Simulation summary

tetragonal BaTiO3 (space group P4mm); GW (G0W0 from PBE); calculated band-gap energy: 3.3 eV [experiment: band gap 3.3 eV]
L12 Pt3Fe (space group Pm-3m); GGA-PBEsol (remark: not the ground state); near-Fermi-level density of states (DOS, window half-width ≈ 0.2 eV): 1.143 states/eV per atom; mean magnitude of the group velocity on the Fermi surface: 2.971 10⁵ m/s; spin polarization ratio near the Fermi energy: -40.50 %; modulus of rigidity (Hill average): 99.31 GPa; Hill-averaged Young's modulus: 264.3 GPa; elastic stiffness c11: 358.3 GPa